DFT results

H on Se's site in free-standing monolayer 2H-WSe2 | dielectric-dependent range-separated hybrid r2SCAN | favoured charge state q for EF in the middle of the gap: 0.00 e | stable charge state, max.: 1 e | most negative stable charge state: -1 e
substitutional Ta on the Zr site in freestanding 1T-ZrS2 monolayer | rev-vdW-DF2 | favoured charge state q for EF in the middle of the gap: 1 e
substitutional Cr on the Pt site in freestanding 1T-PtSe2 monolayer | r2SCAN+rVV10 | favoured charge state q for EF in the middle of the gap: -1 e
C interstitial impurity inside a free-standing trigonal-prismatic (2H) MoTe2 monolayer | rev-vdW-DF2 | favoured charge state q for EF in the middle of the gap: 0.00 e
an adatom of Au on free-standing monolayer 1T-ZrSe2 | HSE06 (remark: a charge is only barely stable) | favoured charge state q for EF in the middle of the gap: 1 e | stable charge state, max.: 1 e | most negative stable charge state: -1 e
Si_N in free-standing monolayer h-BN | dielectric-dependent range-separated hybrid r2SCAN | favoured charge state q for EF in the middle of the gap: 0.00 e | stable charge state, max.: 1 e | most negative stable charge state: -1 e
Ir_Mo in free-standing monolayer 2H-MoS2 | rev-vdW-DF2 | favoured charge state q for EF in the middle of the gap: 0.00 e
Sb on In's site beside a vacancy of Se in free-standing monolayer InSe | r2SCAN+rVV10 | favoured charge state q for EF in the middle of the gap: 0.00 e
substitutional Mn on the Hf site in freestanding 1T-HfSe2 monolayer | HSE06 | favoured charge state q for EF in the middle of the gap: -1 e | stable charge state, max.: 0.00 e | most negative stable charge state: -2 e
Ta_W in free-standing monolayer 2H-WS2 | r2SCAN+rVV10 | favoured charge state q for EF in the middle of the gap: -1 e
adatom of Cl on free-standing pentagonal monolayer PdSe2 | r2SCAN+rVV10 | favoured charge state q for EF in the middle of the gap: 0.00 e
Ge vacancy (V_Ge) in a free-standing puckered GeSe monolayer | HSE06 | favoured charge state q for EF in the middle of the gap: 0.00 e | stable charge state, max.: 0.00 e | most negative stable charge state: -2 e